At the WC level, a (10-10)-oriented AlGeO<sub>3</sub> surface (P-31m, no. 162) (12.6 Å thick layer) (remark: doubtful: it includes the strain energy of another functional's geometry) shows a surface energy per unit area of 1.36 J/m^2.

According to vdW-DF-cx, a (100)-oriented SrMgAu<sub>5</sub> surface (I-4m2, no. 119) (14.3 Å thick layer) (remark: doubtful: it includes the strain energy of another functional's geometry) has a surface energy per unit area of 1.17 J/m^2.

According to PET-OMat-S (machine-learned potential), the (111) surface of Ti6In2N (Fm-3m) (4.8 Å film) has a surface energy per unit area of 1.46 J/m^2.

According to PET-MAD-S 1.6 (machine-learned potential), a (11-20)-oriented Rb<sub>4</sub>SSe surface (R-3m, no. 166) (11.0 Å thick layer) has a surface energy per unit area of 0.26 J/m^2.

At the PET-OMat-S (machine-learned potential) level, a (11-20)-oriented Cu<sub>7</sub>Al surface (R-3m, no. 166) (3.9 Å thick layer) shows a surface energy per unit area of 1.57 J/m^2.

At the TM level, a (110)-oriented L10 CoNi surface (8.6 Å thick layer) (remark: doubtful: it includes the strain energy of another functional's geometry) shows a surface energy per unit area of 3.05 J/m^2.

At the PET-OMat-S (machine-learned potential) level, a (110)-oriented W<sub>5</sub>Mo surface (C2/m, no. 12) (6.0 Å thick layer) shows a surface energy per unit area of 3.50 J/m^2.

At the r2SCAN meta-GGA level, a (11-20)-oriented SrGeF<sub>6</sub> surface (R-3m, no. 166) (7.1 Å thick layer) shows a surface energy per unit area of 0.25 J/m^2.